crystal  space group  case  functional  result
CdLi2SiO4  Pmn2_1, orthorhombic  In replacing Si (In_Si), sublattice concentration 1/4  hybrid DFT (HSE06)  calculated largest energy gap near the Fermi level 2.986 eV; calculated energy separation between the highest filled and lowest empty states 0.854 eV; M_tot per cell 1 μ_B; highest spin magnetic moment among all atomic sites 0.438 μ_B
L12 MnPd3  Pm-3m  (111) surface, 4.4 Å film  PBEsol+DMFT  largest long-lived d-shell local moment in the paramagnetic state 4.197 μ_B; largest instantaneous d-shell moment m_inst 4.262 μ_B